Q: What does PBEsol (partly with r²SCAN force constants) + T-matrix and Boltzmann transport give for a substitutional W impurity at the Si site (W_Si) in 4H-SiC (4H polytype, quasi-cubic (k) Si site, charge +2, no free-carrier scattering, 1e20 defects/cm³) (remark: the same calculation in r2SCAN missed its lab check on dopants that give free carriers; the defect's scattering is probably a little low; from a small supercell, whose images affect the defect strongly)?
A: The κL (⊥ c, 300 K) is 123 W/(m K) and the κL ∥ c at 300 K is 109 W/(m K).